CH3CH(CH3)OH* → CH3C(CH3)OH* + H* on Mo(110) already carrying 10.7 × 10¹⁴ O adatoms/cm², lateral cell area: 1.12 nm²
functional: harmonic transition-state theory on rev-vdW-DF2
remark: this method missed its lab check on clean surfaces' barriers; the layer has a lower arrangement that the search missed; may be too fast, as any rise to the separated fragments isn't counted
log10 of the forward rate coefficient in s⁻¹ at 200 °C: -0.8
log10 of the forward rate coefficient in s⁻¹ at 300 °C: 1.5
log10 of the forward rate coefficient in s⁻¹ at 400 °C: 3.1

decomposition of HCOOH* to COOH* + H* over Rh(111) in the presence of coadsorbed cyclopentadienyl (Cp) at 1.3 nm⁻², lateral cell area: 1.57 nm²
functional: harmonic transition-state theory on rev-vdW-DF2
remark: this method missed its lab check on clean surfaces' barriers
log10 of the forward rate coefficient in s⁻¹ at 200 °C: 9.6
log10 of the forward rate coefficient in s⁻¹ at 300 °C: 10.1
log10 of the forward rate coefficient in s⁻¹ at 400 °C: 10.5
log10 kb (s⁻¹ per site, unit coverages) at 300 °C: 3.7